First-principles data

Formula; Case; Method; Remark; Binding energy Eb of the hafnium 4f7/2 level with respect to the vacuum level of the surface without adsorbates (calibrated to one measured line) [eV]
fluorinated monoclinic HfO2(001), with 7.6 bridging F per nm²; "surface Hf atom (bonded to 3 O and 2 F, and to F of the adsorbate; 1.2 Å below the adsorbate-free surface's top heavy atom) beside reacted NF3 (split into NO (with O from the slab, with no bond to the surface) and 3 × F (on Hf)), coverage 0.95 per nm²"; PBEsol ΔSCF on r²SCAN+rVV10 geometries; "its lab check passed, but had no case like this; one of several forms of this termination; the surface is metastable, as it has a lower form; its calibration, in a metal, may not carry over; other products may be lower; less sure for a transition metal in a compound"; 23.11